Q: What does r2SCAN meta-GGA give for an O atom (bonded to 2 Ga and 1 Zn; 3.16 Å from the defect) at interstitial H (charge -1; as H on metal; nearest metals Zn at 1.7 Å, Zn at 1.8 Å, Zn at 2.9 Å, In at 3.0 Å and Ga at 3.6 Å) in reduced-density amorphous InGaZnO4 (ρ = 5.24 g cm⁻³) (remark: not checked against measurements; a learned potential made the glass; usually not the lowest form at this charge; includes a lasting rearrangement of the glass; without the cell's charged background, about 0.2 eV higher per unit of positive charge; with the core hole its sign may differ)?
A: The O 1s binding energy shift without final-state effects, relative to the O average in the defect-free film is -0.01 eV and the initial-state oxygen 1s core-electron binding energy minus that of the same atom without the defect is 0.28 eV.